| formula | space group | case | functional | remark | result |
|---|---|---|---|---|---|
| reaction Ru(chd)(CO)2* → Ru(CO)2* + chd* on Ru(10-15) | - | chd: 1,3-cyclohexadiene | r2SCAN+rVV10//rev-vdW-DF2 | the same calculation in rev-vdW-DF2 missed its lab check; the barrier may be far too high, as the path may not begin at the reactant's lowest pose | barrier height from the adsorbed reactant to the transition state 0.97 eV |
| primitive tetragonal YRh$_4$B$_4$ | - | r2SCAN structure | HSE06 + Boltzmann transport with a constant mean free path | the same calculation in r2SCAN missed its lab check | apparent Hall density at T = 295 K based on the magnitude of the average R$_H$ 4.06 ×10²² cm⁻³; μ$_{Hall}$/ℓ (T = 295 K, MFP ℓ in nm) 1.10 cm² V⁻¹ s⁻¹ |
| surface reaction MoOCl$_4$_ads → MoOCl$_3$_ads + Cl_ads on Mo(110) with 5.3 × 10¹⁴ cm⁻² of preadsorbed Cl | - | 1.12 nm² cell | harmonic transition-state theory on RPBE//rev-vdW-DF2 | the layer rearranges into a higher form than its reference, and a lower one may exist; it may split as it lands | log10 k$_{fwd}$ (s⁻¹) at 200 °C 7.4; log10 k$_{fwd}$ (s⁻¹) at 300 °C 8.4; log10 k$_{fwd}$ (s⁻¹) at 400 °C 9.0; log₁₀(k_−1/s⁻¹), reverse step, per site with θ = 1 for each reacting adsorbate, T = 300 °C 4.8 |
| wurtzite AlN | - | O-C pair ($\mathrm{O_{N}}$–$\mathrm{C_{N}}$), charge 0, atom: Al with 1 C at 1.88 Å, 2 N at 1.88 Å and 1 O at 2.03 Å, 1.9 Å from the defect | PBEsol ΔSCF on r2SCAN geometries | such values missed their lab check, which had only other elements | Al 2p core-level shift relative to the perfect crystal -0.07 eV |
| hydroxylated m-ZrO$_2$($\bar{1}$11) with 4.5 × 10¹⁴ bridging OH/cm² | - | reaction O-H* + Hf(NMe2)4 → O-Hf(NMe2)3* + HNMe2 (Hf(NMe2)4 = tetrakis(dimethylamido)hafnium) at a full inhibitor layer of aniline (bound by aniline + OH* → C6H6N* + H2O; 2.3 per nm²), 1.33 nm² cell | optB88-vdW//r2SCAN+rVV10 | not checked against measurements | adsorbed-product state energy with respect to the isolated reactants -1.65 eV; reaction energy from the separated reactants to the separated products -1.24 eV |
| BH2OC(CF3)(CHC(CF3)(O)) adsorbed on Rh(211) | - | - | detailed balance with unit sticking on optB88-vdW//rev-vdW-DF2 | the same calculation in rev-vdW-DF2 missed its lab check on binding energies | log10(k$_d$/s⁻¹) for desorption at 200 °C -12.4; log10(k$_d$/s⁻¹) for desorption at 300 °C -7.0; log10(k$_d$/s⁻¹) for desorption at 400 °C -3.3 |
| a-Ta$_2$O$_5$ (4.7 OH/nm²) | - | reaction [C4H12NSi]* + Ru(tmm)(CO)3 → [C4H12NSi]Ru(tmm)(CO)2* + CO (Ru(tmm)(CO)3 = tricarbonyl(trimethylenemethane)ruthenium) at a full inhibitor layer of bis(dimethylamino)dimethylsilane (bound by SiMe2(NMe2)2 + H* → SiC4H12N* + C2H7N; 3.1 per nm²), less one molecule per cell,, 1.27 nm² cell | rev-vdW-DF2//r2SCAN+rVV10 | not checked against measurements; one patch of a glass that a learned potential made; the slab has a lower form | adsorbed-product state energy with respect to the isolated reactants 0.83 eV; reaction energy from the separated reactants to the separated products 0.84 eV |
| a-HfO$_2$ with 6.7 OH/nm² | - | etch step HF(g) → F (on 1 Hf) + H (on 1 O) (HF splitting its H-F bond, starting over Hf and O), 1.19 nm² cell | ωB97M-V//r2SCAN+rVV10 | not checked against measurements; one patch of a glass that a learned potential made; other bonds change too | energy of the lowest-lying product found for the same dissociation relative to the separated reactants (connectivity may differ from that written) -1.06 eV |
| α-quartz SiO$_2$ | - | Al-Al pair ($\mathrm{Al_{Si}}$–$\mathrm{Al_{Si}}$), charge -1, spin 1/2, about C1 symmetry, nucleus: Al with 4 O at 1.70 to 1.82 Å, part of the defect, 1.82 Å from the atom with the most spin | HSE06 | the isotropic part lacks core polarization | isotropic hyperfine parameter a for ²⁷Al -24.4 MHz; ²⁷Al dipolar hyperfine coupling b (A$_∥$ = a$_{iso}$ + 2b) 1.20 MHz |
| bixbyite In2O3 | Ia-3 | Cr on In's site, charge +1, spin 1, on the In site with 6 O at a mean 2.19 Å, about C2 symmetry, nucleus: In with 6 O at 2.16 to 2.30 Å, 3.79 Å from the atom with the most spin, mean of 2 alike | HSE06 | the isotropic part lacks core polarization | A(¹¹⁵In) principal value (smallest in magnitude) 9.87 MHz; indium-115 hyperfine tensor eigenvalue with the second-largest absolute value 10.0 MHz; largest-magnitude principal value of the ¹¹⁵In hyperfine tensor 11.3 MHz |
| gas-phase reaction TaBr4 → TaBr3 + Br | - | - | a collision-limit estimate on PBE0-D3(BJ) with Lindemann falloff | not checked against measurements; a ground state's spin is unsure | log10(k$_{max}$ / s⁻¹) at 300 °C in 100 Pa N$_2$, with k$_{max}$ an upper bound on the rate constant -16.9 |
| amorphous silicon oxycarbide with 9% C and no H (modelled as Si42C10O64) | - | reaction Si-O + H2 → Si-H + H-O of one molecule with one Si-O bond, at one 1.68 Å bond picked for a low product, with the attacked Si bonded to 3 O and 1 C, and the leaving O to 2 Si at an angle of 125° to the bond | PBE0-D3(BJ) on r2SCAN+rVV10 geometries | the glass is a bond-switching model | calculated E$_g$ (Γ point, unreacted cell without the molecule) 7.16 eV; calculated E$_g$ (supercell, Γ, pre-reaction complex) 7.20 eV; calculated transition-state band gap at Γ 7.31 eV; calculated cell bandgap at the Γ point after the reaction 7.42 eV |
| gaseous InHFCl | - | name: chlorofluorohydridoindium | ωB97M-V//ωB97X-D3(BJ) | - | proportion of In 5p character in the extra electron's orbital in the optimised anion structure 38 %; proportion of In 5s character in the extra electron's orbital in the optimised anion structure 30 %; proportion of H 1s character in the extra electron's orbital in the optimised anion structure 11 %; proportion of Cl 3p character in the extra electron's orbital in the optimised anion structure 9 %; proportion of F 2p character in the extra electron's orbital in the optimised anion structure 5 %; portion of the geometry-optimised anion's extra-electron orbital falling outside the shells occupied in the free atoms 7 % |
| Co(0001) at full monolayer H* coverage on fcc sites | - | reaction BuSH → SH* + C4H9* (BuSH = butanethiol), 0.84 nm² cell | r2SCAN+rVV10 | - | net Bader charge of the reacting Co atom at the TS 0.48 e; net Bader charge of the reacting C atom at the TS -0.11 e; net Bader charge of the reacting S atom at the TS -0.19 e |
| Zr(N(CH3)2)2 adsorbed on Si-terminated ZrSi2(021) (axes c < a < b) | - | - | rev-vdW-DF2 | this method missed its lab check | energy of formation from Zr(s), CH$_4$(g), NH$_3$(g) and H$_2$(g) 0.89 eV |
| a bilayer of α-In2Se3 (fourfold side down) on α-In2Se3 (fourfold side up) sliding from AcBbA BcCaB to AcBbA CaAbC stacking | - | under a vertical pressure of 8 GPa, sites lettered from the bottom, anions in capitals | r2SCAN+rVV10 | not checked against measurements; a layer's own planes slip at some shifts, so it may keep its form only by symmetry; the stacking is a saddle in r2SCAN+rVV10 once the layers' own planes may shear | lattice constant (fixed at the monolayer value) 4.028 Å; change in the electrostatic potential step (top vacuum minus bottom vacuum) -3.0 mV; switchable 2D sheet polarization (half the size of the change in dipole per area normal to the plane) 0.013 pC/m |
| H_i in a supercell of m-HfO$_2$(010) between TiN(001) electrode slabs with an added 3.7 O per nm² | - | 2.2 Å from the electrode's outer plane at interface 1, 9.4×10¹³ per cm² | PBEsol | one site in one model; only its sign was checked against measurements | ΔΦ$_e$, positive for increasing effective work function 0.02 eV |
| otherwise H-covered Si(001)-2×1 with rebonded SB steps | - | reaction SiH2I2(g) → SiH2I* + I* (dissociative adsorption) at two neighbouring rebonded atoms at a step's foot (bare Si and bare Si), 4.73 nm² cell | transition-state theory on rev-vdW-DF2//r2SCAN+rVV10 | r2SCAN+rVV10 missed its lab check on barriers | log10 of the number of barrier crossings per second per free site from the gas at 1 Torr, 800 °C 3.8; log10 of the number of barrier crossings per second per free site from the gas at 1 Torr, 1000 °C 3.4; lg(k/s⁻¹), adsorbed state → TS, at 400 °C 11.8; lg(k/s⁻¹), adsorbed state → TS, at 600 °C 11.9; lg(k/s⁻¹), adsorbed state → TS, at 800 °C 12.0; lg(k/s⁻¹), adsorbed state → TS, at 1000 °C 12.1 |
| 4H-SiC | - | Pt incorporated on the C sublattice, 4H polytype, quasi-cubic (k) C site, neutral, averaged over directions | PBEsol (partly with r2SCAN force constants) + T-matrix and Boltzmann transport | the same calculation in r2SCAN missed its lab check; from a small supercell, whose images affect the defect strongly | concentration of defects at which the phonon thermal conductivity at 300 K falls by 10% 1.1e+18 cm⁻³; concentration of defects at which the phonon thermal conductivity at 300 K falls by 50% 2.1e+19 cm⁻³ |
| gas-phase dissociative electron attachment e⁻ + AlH(iPr) → AlH⁻ + iPr | - | - | r2SCAN-D4//ωB97X-D3(BJ) | not checked against measurements | thermodynamic threshold (T = 0 K) 1.18 eV |
| bare, unpassivated (001) surface of the C54 polymorph of TiSi$_2$ | - | N atom (in H7NSi3; bonded to 3 Si, and to Ti of the surface) of reacted trisilylamine (split into H8NSi3 (on Si and Ti) and H (on Si and Ti)), coverage 0.64 per nm² | r2SCAN on r2SCAN+rVV10 geometries | the thin slab distorts; the surface is metastable, as it has a lower form; other products may be lower | ground-state Bader charge of N -2.26 e; final-state Bader charge of N, including the core-hole charge -1.76 e; number of electrons gained by the adsorbate on core-hole formation from Bader analysis, which overestimates the charge transfer 0.87 |
| Ti–O bond cleavage in Ti(OH)$_3$-OTi(OH)$_3$ (a cluster model of TiO$_2$) by HF$_2$⁻ in aqueous solution | - | 3 further explicit waters, etchant at 1 mol/L, a path on which the metal first binds the new group | ωB97M-V/C-PCM//B3LYP-D4 | this method missed its lab check; the metal has fewer neighbors than in many solids, so may react far more easily than its film; the metal may hold too few waters; ωB97M-V's barriers on metals are below measured ones; forms with a further bridge, which can be much lower, were left out | Gibbs energy of activation at 25 °C taken as the largest increase from the reactants or any preceding minimum 49.0 kJ/mol; log10 of the per-bond transition state theory rate in s⁻¹ at 25 °C in 1 M etchant 4.2 |
| aqueous hydrolysis of the Si-N bond of SiF$_3$-N(SiH$_3$)$_2$ (Si3N4 cluster model) assisted by ethylenediamine (EDA) | - | 3 further explicit waters, etchant at 1 mol/L, associative path | ωB97M-V/C-PCM//B3LYP-D4 | this method missed its lab check; in ωB97M-V/SMD it lies below a neighboring minimum, so is no barrier from that side | ΔG(TS2, 2 H transfers) vs. separated reactants at 25 °C 1.2 kJ/mol |
| gas-phase dissociative electron attachment e⁻ + PH2(OMe) → PH2 + OCH3⁻ | - | - | PBE0-D3(BJ)//ωB97X-D3(BJ) | not checked against measurements | thermodynamic threshold (T = 0 K) 1.79 eV |
| SiH3(NMe2) adsorbed on Ge(100)-(2×1), with one OH and one H on each dimer, and every OH on the same side of the row | - | coverage 0.78 per nm², intact | r2SCAN+rVV10 | at best metastable, as a reacted form is lower in r2SCAN+rVV10 | shortest H···N hydrogen-bond distance (surface O-H donor) 1.73 Å; largest change in d(Si–N) from the free to the adsorbed molecule 0.045 Å; largest change in d(Si–H) from the free to the adsorbed molecule -0.011 Å |
| gaseous IrOF2⁺ | - | cation of: difluorooxoiridium | ωB97M-V//ωB97X-D3(BJ) | - | 2S+1 (ground state) 1 |
| one carbon atom introduced into the amorphous TiSi structure | - | in one cell, at the most stable site, with nearby atoms Si 1.88, Ti 2.04, Ti 2.12, Ti 2.14, Ti 2.20, Ti 2.35 Å away | r²SCAN | a learned potential made the glass | carbon vibrational wavenumber in the fixed host (lowest of three modes) 451 cm⁻¹; frequency of the second-lowest of the three carbon vibrational modes with the host held fixed 620 cm⁻¹; C vibrational frequency (frozen host, highest of three modes) 670 cm⁻¹ |
| amorphous In-Ga-Zn oxide (In:Ga:Zn = 1:1:2) | - | O atom (bonded to 3 In and 1 Zn; 2.57 Å from the defect) at interstitial H (charge -1; as H on metal; nearest metals In at 1.8 Å, In at 1.9 Å, Zn at 2.2 Å, Zn at 2.9 Å and Zn at 3.2 Å) | HSE06 on r2SCAN geometries | such values missed their lab check; a learned potential made the glass; usually not the lowest form at this charge; includes a lasting rearrangement of the glass | ¹⁷O quadrupolar coupling constant C_Q -2.10 MHz |
| first transition state in the aqueous cleavage of the Si-C bond of Si(OSiH3)3-CH3 (a cluster model of a low-k organosilicate) by HF2⁻ | - | 3 further explicit waters, etchant at 1 mol/L, associative path; at this point: Si-F forms | B3LYP-D4/C-PCM | - | r(Si–C_leaving) 1.858 Å; absolute value of the imaginary frequency 100 cm⁻¹; forming Si–F bond distance 2.148 Å; angle between the forming bond and the leaving-group bond 83 ° |
| a-SiBCN containing 8 at.% H (Si$_{28}$B$_{24}$N$_{54}$C$_8$H$_{10}$ cell) | - | reaction B-N + H2O → B-OH + H-N of one molecule with one B-N bond, at one 1.51 Å bond picked as typical, with the attacked B bonded to 2 N and 1 C, and the leaving N to 1 B and 2 Si at angles of 124° and 140° to the bond, in the product | r2SCAN+rVV10 | the glass is a bond-switching model | B–N distance (attacked atom to leaving atom) 2.62 Å; d(B–O) between the attacked atom and the O from the molecule 1.37 Å; distance between the O of the molecule and the transferred H 2.15 Å; distance between the leaving N and the transferred H 1.01 Å |
| Al$_{0.75}$Sc$_{0.25}$N (wurtzite), La content 16.7% of cation sites | - | (0001) film at -1% biaxial strain, one quasi-random Al28Sc12La8N48 cell, single domain | PBEsol | not checked against measurements | elastic constant C$_{11}$ 210 GPa; elastic constant C$_{12}$ 130 GPa; elastic constant C$_{13}$ 116 GPa; elastic constant C$_{33}$ 212 GPa; elastic constant C$_{44}$ 55 GPa |
| gaseous SiF(NHMe) | - | name: fluoro(methylamido)silicon | ωB97M-V without VV10//ωB97X-D3(BJ) | not checked against measurements | mean static electronic polarizability volume α′ 7.80 Å^3 |